r²SCAN+rVV10 predicts that Cr2ZrGeS6 (Fdd2) has a calculated Eg of 0.5 eV.
HSE gives CaO6V2 (Cmce, #64) a calculated Eg of 4.5 eV.
r²SCAN+rVV10 predicts that MgSb2Sn2 (C2, #5) has a calculated Eg of 0.2 eV.
r²SCAN predicts that Sc3Ge2 (Pnma) has a calculated Eg of 0.0 eV.
HSE predicts that As3K8O24Re3Sr2 (P3, #143) has a calculated Eg of 3.3 eV.
HSE predicts that As2Ba2Be2Mn2Te3 (I-4m2, #119) has a calculated Eg of 1.2 eV.
r²SCAN predicts that AlCu2Mn2Ni (C2/m, #12) has a calculated Eg of 0.0 eV.
r²SCAN+U+rVV10 gives As2FeO4 (P42/mbc, #135) a calculated Eg of 2.2 eV.
r²SCAN+rVV10 gives CCu3LaO5 (P21/c, #14) a calculated Eg of 1.3 eV.
HSE gives GeV2O5 (C2/c) a calculated Eg of 2.6 eV.
HSE predicts that B3N8P3 (P31c, #159) has a calculated Eg of 3.1 eV.
r²SCAN+U predicts that FeMn2O6Sb (R3, #146) has a calculated Eg of 1.7 eV.
r²SCAN predicts that B4Co3Mn (Pm, #6) has a calculated Eg of 0.0 eV.
HSE predicts that Lu2MoO5 (P4/m, #83) has a calculated Eg of 1.3 eV.
r²SCAN gives FeGaGe2 (I4/mmm, #139) (spin-restricted) a calculated Eg of 0.0 eV.
DD-r²SCANH with spin-orbit coupling predicts that NaGaSe2 (I4/mcm) has a calculated Eg of 3.0 eV.